When TaAgZn₂ (P4mm, no. 99) (using the TaCuZn₂ cell parameters) is calculated with HSE12, the density of states within about 0.2 eV of the Fermi level is 0.227 states/eV per atom and the mean Fermi velocity is 9.563 10⁵ m/s.

When Li₂SiSe₃ (Imm2, no. 44) (using the Li₂GeSe₃ cell parameters) is calculated with LDA, the calculated smallest direct gap is 0.785 eV.

We ran LDA on CsAu₂RhCl₆ (R3̄, no. 148) and found that its calculated smallest direct gap is 1.208 eV.

We ran r2SCAN+D3(BJ) on YbOCl (R3̄m, no. 166) (at 6 GPa) and found that its lattice constant a is 3.653 Å, its lattice constant c is 25.91 Å, its density is 7.470 g/cm³, its mean distance to the nearest neighbour is 2.357 Å, its shortest distance from Cl to its first shell of neighbours is 2.698 Å and its longest distance from Cl to its first shell of neighbours is 2.698 Å. In the lab, YbOCl (SmSI type, R-3m) at ambient pressure shows a = 3.726 Å.

When Pt₁₀InSn (C2/m, no. 12) is calculated with GGA-PBEsol, the longitudinal speed of sound in a polycrystal is 4.082 km/s, the transverse speed of sound in a polycrystal is 1.709 km/s and the elastic Debye temperature is 229.9 K.

We ran r²SCAN on tetragonal YOF (+3% shear, axes [110] and [001]) and found that its energy relative to the unstrained cell is 1.368 meV/atom and its shear stress is 1.093 GPa.

When ordered ZnS₀.₈Te₀.₂ (R3m, no. 160) (at 4.5 GPa) is calculated with Stillinger-Weber (force field), the volume is 21 Å³/atom.

We ran N12 on NaBaSF (P4/nmm, no. 129) and found that its elastic constant C33 is 60.43 GPa, its elastic constant C44 is 21.47 GPa, its Poisson's ratio (Hill average) is 0.283, its longitudinal speed of sound in a polycrystal is 4.195 km/s, its transverse speed of sound in a polycrystal is 2.307 km/s and its elastic Debye temperature is 273.1 K.

We ran GGA-PBEsol on ordered Zn₀.₅Cd₀.₅Se (P4̄m2, no. 115) and found that its volume is 25 Å³/atom.

When Y₆MoO₁₂ (R3̄, no. 148) is calculated with GGA-PBEsol (remark: without LO-TO splitting), the top optical phonon is 747 cm-1.

When RuNiRh (I4mm, no. 107) is calculated with SevenNet-0 (machine-learned potential), the energy of formation is 0.0 eV/atom.

When RbAgPbF₆ (P312, no. 149) is calculated with r²SCAN, the volume is 21 Å³/atom.

We ran evGW0@PBEsol on Pb2ClF5 (I4mm) and found that its calculated smallest direct gap is 4.549 eV.

We ran HSE06 on In2O3 (R-3) and found that its calculated smallest direct gap is 2.748 eV. When In2O3 (cubic bixbyite, Ia-3) is measured, the optical gap is 3.75 eV.

We ran rVV10 on NaSnBr₃ (Cmc2₁, no. 36) (+1% (010) biaxial strain) and found that its lowest optical phonon at the zone centre (negative if imaginary) is 27.44 cm⁻¹.

When ZrSn2GeO8 (I-4) is calculated with SG4, the volume is 11 Å³/atom.